In4NPAs2 (space group P-4m2) by AM05 => ΔE_f -0.02 eV atom⁻¹
Li-Hf-Rh-Zn compound LiHfRh₄Zn₂ (space group P4/mmm) by MS-PBEl (remark: doubtful: it includes the strain energy of another functional's geometry) => ΔE_f -0.55 eV atom⁻¹
UIrSi₂ (uranium iridium silicide) (space group Immm) by PBEsol => ΔE_f -0.62 eV atom⁻¹
NiV₂S₆ (nickel vanadium sulfide) (space group C2/m) by r2SCAN+D3(BJ) => ΔE_f -0.82 eV atom⁻¹
Mn₂GeCl₆ (space group P3̄1m) by rev-vdW-DF2 => ΔE_f -1.09 eV atom⁻¹
Ta-Ir-Bi compound Ta₄Ir₅Bi₅ (space group I4̄) by PBEsol => ΔE_f -0.14 eV atom⁻¹
Ga3Al3As2Sb4 (space group P3m1) by PBEsol+D3 (remark: doubtful: it includes the strain energy of another functional's geometry) => ΔE_f -0.15 eV atom⁻¹
Ru-Pt-Al compound RuPt₃Al₄ (space group P4/mmm) by HSE06 => ΔE_f -1.10 eV atom⁻¹
Ni-Cu-Sn compound Ni₃Cu₃Sn₂ (space group Pmmm) by PBEsol => ΔE_f -0.10 eV atom⁻¹
Fe-Ag compound FeAg₃ (space group Pm3̄m) by RPA@PBEsol (remark: not the ground state; doubtful: it includes the strain energy of another functional's geometry) => ΔE_f 0.27 eV atom⁻¹
Lu-Co-Ga compound LuCoGa₅ (space group P4/mmm) by optB88-vdW (remark: doubtful: it includes the strain energy of another functional's geometry) => ΔE_f -0.38 eV atom⁻¹
ScZrCoSi2 (space group C2/m) by PET-OMat-S (machine-learned potential) => ΔE_f -0.87 eV atom⁻¹
Ag2MgSiSeTe3 (space group Cm) by PET-MAD-S 1.6+D3(BJ) (machine-learned potential) => ΔE_f -0.38 eV atom⁻¹
V₃NP (space group I4/mcm) by PBEsol => ΔE_f -0.97 eV atom⁻¹
Zr-Rh compound Zr₇Rh₆ (space group R3̄m) by r2SCAN => ΔE_f -0.73 eV atom⁻¹
Al2SeSCl2 (space group Pm) by r2SCAN+D4 => ΔE_f -1.45 eV atom⁻¹
Ga4SnSb2Te (space group Fmm2), Fmm2 order by HSE06 (remark: doubtful: it includes the strain energy of another functional's geometry) => ΔE_f -0.21 eV atom⁻¹
Ga₄C₂SSe (space group I4̄) by RPA@r2SCAN => ΔE_f -0.29 eV atom⁻¹
TiMoPbC (titanium molybdenum lead carbide) (space group P6₃mc) by LDA (remark: doubtful: it includes the strain energy of another functional's geometry) => ΔE_f -0.34 eV atom⁻¹
Zr-Fe-Co-Zn compound Zr₈FeCoZn₂ (space group I4/mmm) by PBEsol => ΔE_f -0.18 eV atom⁻¹
RbAlS₂ (rubidium aluminum sulfide) (space group C2/c) by PET-OMat-S+D3(BJ) (machine-learned potential) => ΔE_f -1.40 eV atom⁻¹
Y-Ag-Al compound Y₃Ag₄Al₂ (space group C2/m) by HSE06 => ΔE_f -0.39 eV atom⁻¹
FeGe₄S₂Te₃ (space group Cm) by r2SCAN (remark: doubtful: it includes the strain energy of another functional's geometry) => ΔE_f 0.00 eV atom⁻¹
Na₂NbVS₄ (sodium niobium vanadium sulfide) (space group P6̄m2) by HSE06 (remark: doubtful: it includes the strain energy of another functional's geometry) => ΔE_f -1.26 eV atom⁻¹